Calculated properties

| crystal | case | functional | remark | initial-state ΔBE(In 1s) vs. the In mean in the defect-free film [eV] | initial-state indium 1s core-electron binding energy minus that of the same atom without the defect [eV] |
|---|---|---|---|---|---|
| InGaZnO₄ in a low-density amorphous state at 4.75 g/cm³ | In atom (bonded to 6 O; to 5 O without the defect; 3.99 Å from the defect) at interstitial H (charge -1; as H on metal; nearest metals Zn at 1.7 Å, In at 2.2 Å, In at 2.2 Å, Ga at 2.9 Å and In at 3.3 Å) | r2SCAN meta-GGA | not checked against measurements; a learned potential made the glass; usually not the lowest form at this charge; includes a lasting rearrangement of the glass; without the cell's charged background, about 0.2 eV higher per unit of positive charge; with the core hole its sign may differ | -0.15 | -0.31 |